Calculations on Co3Ir3Al2(110) surface (#123) with r2SCAN yield a surface energy σ of 2.32 J m⁻².
Calculations on the (0001) surface of NaLu2Se3 (P63/mmc) with r2SCAN yield a surface energy σ of 0.48 J m⁻².
With r2SCAN+rVV10, we obtain for the (012) surface of Y4O3I4 (Pmm2) (remark: may be polar) a surface energy σ of 0.54 J m⁻².
With r2SCAN, we obtain for Cd3SiO5(101) surface (#129) a surface energy σ of 0.94 J m⁻².
Calculations on the (100) surface of Hf3ZrN2 (C2/m) with r2SCAN yield a surface energy σ of 2.31 J m⁻².
Calculations on NaCaBiWO6(01-12) surface (#146) with r2SCAN yield a surface energy σ of 0.61 J m⁻².
With r2SCAN+rVV10, we obtain for Cu2PtAl(213) surface (#119) a surface energy σ of 1.94 J m⁻².
With r2SCAN+rVV10, we obtain for the (221) surface of AuI (Cmcm) a surface energy σ of 0.23 J m⁻².
Calculations on MgGaAlO4(110) surface (#74) with r2SCAN yield a surface energy σ of 1.65 J m⁻².
With r2SCAN, we obtain for Sc7Ge2S6(100) surface (#225) a surface energy σ of 0.71 J m⁻².
With r2SCAN, we obtain for the (01-12) surface of Al2Cr2V2O9 (P-3c1) a surface energy σ of 1.47 J m⁻².
With r2SCAN, we obtain for NaMg2Zr2TaN6(131) surface (#70) a surface energy σ of 1.21 J m⁻².
Calculations on Y2Hf3N6(131) surface (#12) with r2SCAN yield a surface energy σ of 1.22 J m⁻².
With r2SCAN, we obtain for the (100) surface of CaHfW2N6 (C2/c) a surface energy σ of 1.48 J m⁻².
With r2SCAN, we obtain for Ca3Ag8PdV16O48(101) surface (#75) (remark: may be polar) a surface energy σ of 0.65 J m⁻².
With r2SCAN, we obtain for the (11-22) surface of Zr2Co3Al (P63/mmc) a surface energy σ of 2.16 J m⁻².